Crystal, Symmetry, System, Functional, Result
L10 NiPt, -, "(101) slab, thickness t = 8.7 Å", DFT (PBE), density of states within about 0.2 eV of the Fermi level 1.566 states/eV per atom; spin polarisation near the Fermi level -59.92 %; largest spin moment on one atom 0.853 μB
tetragonal Ni2Si2Y, "I4/mmm, tetragonal", "(100) slab, thickness t = 6.0 Å", PW91, density of states within about 0.2 eV of the Fermi level 0.694 states/eV per atom
rhombohedral Mo2OP2, "R-3m, rhombohedral", -, DFT (LDA), density of states within about 0.2 eV of the Fermi level 0.564 states/eV per atom
cubic CoFe2Rh, "Fm-3m, cubic", -, DFT (PBEsol), density of states within about 0.2 eV of the Fermi level 0.897 states/eV per atom; mean Fermi velocity 2.953 10⁵ m/s; spin polarisation near the Fermi level -69.22 %; shear modulus (Hill average) 79.37 GPa; Young's modulus (Hill average) 212.5 GPa; elastic constant C11 274.9 GPa
palladium, -, "(111) slab, thickness t = 13.7 Å", optB88-vdW, density of states within about 0.2 eV of the Fermi level 2.297 states/eV per atom
rocksalt scandium phosphide, "Fm-3m, cubic", "(001) slab, thickness t = 15.9 Å", DFT (r2SCAN), density of states within about 0.2 eV of the Fermi level 0.085 states/eV per atom
hexagonal MoNiP2, "P6_3/mmc, hexagonal", "(10-10) slab, thickness t = 14.5 Å", DFT (r2SCAN), density of states within about 0.2 eV of the Fermi level 0.415 states/eV per atom
CoCu3, P4/mmm, "(110) surface, 7.0 Å film", RPBE, density of states within about 0.2 eV of the Fermi level 0.655 states/eV per atom; spin polarisation near the Fermi level -57.92 %; largest spin moment on one atom 1.799 μB